Computed values

HSE06 gives orthorhombic TlF (Pbcm) a calculated minimum direct band gap of 3.87 eV.
r2SCAN gives GaMgCa2N3 (Cm) a highest electromechanical coupling k² of a plate in the thickness-longitudinal mode of 1.4 %, a largest longitudinal piezoelectric strain constant d33* of 3.6 pC/N, a piezoelectric coefficient e33 along the direction of its maximum of 0.59 C/m2, a largest longitudinal piezoelectric voltage constant (g33,max) of 26.1 mV m/N, a hydrostatic piezoelectric charge coefficient of 2.6 pC/N and a highest shear piezoelectric constant d of any crystal cut of 7.8 pC/N.
optB86b-vdW gives NbTaS (P4/nmm) a magnetic moment of 0.00 μ_B/atom.
r2SCAN gives LiInI (I4/mmm) a volumetric mass density of 4.63 g/cm3, a signed distance to the hull of all other phases (positive above) of 98 meV/atom, a crystal binding energy relative to isolated atoms of 2.57 eV per atom and a density of states at the Fermi level of 0.14 per eV per atom.